Computed values

## TaVSe5 [I4mm]
PBE results
a: 6.665 Å
c lattice constant: 11.94 Å
crystallographic density D_x: 3.927 g/cm³
average nearest-neighbor distance ⟨d_NN⟩: 2.377 Å
distance from selenium to the closest atom in its first coordination shell: 2.348 Å
longest center-to-vertex distance in the Se coordination polyhedron: 2.483 Å

## Mn2ZrTiO6 [R3]
PBE results
remark: not the ground state
net magnetic moment μ: 1.00 μB/atom